ζ′-Au₅Sn, Y substituting for Sn, site fraction 1/4; optB88-vdW (remark: doubtful: it includes the strain energy of another functional's geometry); substitutional energy: -3.09 eV
ZrSn₃S₄Se₄ in C2/m, no. 12, Sb substituting for S (next to 3 Sn), site fraction 1/8; DFT (LDA) (remark: doubtful: it includes the strain energy of another functional's geometry); substitutional energy: 0.88 eV
Cu₂ZnGeTe₄ in I4̄, no. 82, Br substituting for Te, site fraction 1/16; r2SCAN+SOC (remark: doubtful: it includes the strain energy of another functional's geometry); substitutional energy: -0.03 eV
Ra2ScSbO6 in Fm-3m, Mg substituting for Sc, 1 in 4; r2SCAN+rVV10; substitutional energy: 4.92 eV
LuTaO4 in P2/c, Ir substituting for Lu, 1 in 4; rev-vdW-DF2 (remark: doubtful: it includes the strain energy of another functional's geometry); substitutional energy: 9.04 eV
Mo₂Ir₅Pt in Amm2, no. 38, Nb substituting for Mo (site 2 of 2), site fraction 1/8; DFT-r2SCAN; substitutional energy: -1.39 eV
La₂AgAl₇ in P4̄m2, no. 115, Ge substituting for Al (site 2 of 5), site fraction 1/28; PET-MAD-S 1.6 (machine-learned potential); substitutional energy: 0.15 eV
Y₂ScIn₃Se₆ in C2/m, no. 12, Tl substituting for In (site 2 of 2), site fraction 1/12; SevenNet-0 (machine-learned potential); substitutional energy: -0.36 eV
Pb₆Sn₂S₇Se in Pmmm, no. 47, Cu substituting for Sn, site fraction 1/4; N12 (remark: doubtful: the cell's symmetry or starting geometry may have kept it from a lower structure); substitutional energy: 1.52 eV
Pb₈S₃Se₄Te in P4/mmm, no. 123, Br substituting for Se (site 2 of 2), site fraction 1/8; rev-vdW-DF2 (remark: doubtful: it includes the strain energy of another functional's geometry); substitutional energy: 0.01 eV
Heusler Co2MnGa in Fm-3m, Cr substituting for Co, 1 in 16; DFT-PBEsol (remark: doubtful); substitutional energy: 0.44 eV
delafossite PtCoO₂, Sn substituting for Co, site fraction 1/7; OFR2 (remark: doubtful: it includes the strain energy of another functional's geometry); substitutional energy: 1.40 eV